GdTe2 (gadolinium ditelluride) (#129), (111)-oriented surface by DFT-r2SCAN → surface formation energy 0.4 J m-2
V6O13 (hexavanadium tridecaoxide) (#12) by r²SCAN+U → ΔV/V0 on Li insertion 7.3 %, average Li intercalation voltage 2.66 V, energy above competing phases after full Li insertion 53 meV/atom, moles of Li atoms taken up per mole of host formula units 2, mean binding energy of lithium atoms in the host's interstices 2.66 eV
Mg6TiO8 (Fm-3m) by TASK → theoretical TASK band gap indirectness (E_dir − Eg) 0.04 eV
KLaSiO4 (#62) by DD-r²SCANH with spin-orbit coupling → theoretical band gap 7.1 eV